Computed values

According to r2SCAN+rVV10, CdSiSb₂ (I4̄2d, tetragonal) has a quadrupole coupling size (Sb) of 310 MHz and a highest NQR line (Sb) of 85.6 MHz.

According to r2SCAN+rVV10, SnCuSb₂ (I4̄2d, tetragonal) has a mean Bader charge (Cu) of -0.06 e, a mean Bader charge (Sn) of 0.31 e and a mean Bader charge (Sb) of -0.12 e.